Simulation summary

PBEsol+DMFT predicts that the Co-Cu compound CoCu11 (C2/m, monoclinic) has a largest persistent d-electron local moment in the paramagnet of 1.211 μ_B, a largest instantaneous d-shell magnetic moment of 1.675 μ_B and an effective mass enhancement of 2.522.